Computed values

Calculations on a neutral vacant silicon site (site 3 of 8) in monoclinic ordered Hf0.125Ti0.875Si (Pm) (32-atom supercell, referenced to the pure elements) with PBE yield an energy of formation of 2.49 eV.

With PBE+D4, we obtain for a neutral vacant zinc site (site 1 of 2) in monoclinic CdHg2Zn2Te5 (Cm) (30-atom supercell, referenced to the pure elements) (remark: doubtful: it includes the strain energy of another functional's geometry) an energy of formation of 1.36 eV.

With PBE+D3(BJ), we obtain for the neutral sulfur self-interstitial in trigonal SnPtS2Se2 (P-3m1) (24-atom supercell, referenced to the pure elements) an energy of formation of 1.58 eV.

Calculations on a neutral vacant tungsten site in tetragonal WRuN (P4/nmm) (24-atom supercell, referenced to the pure elements) with revTPSS (remark: doubtful: it includes the strain energy of another functional's geometry) yield an energy of formation of -0.28 eV.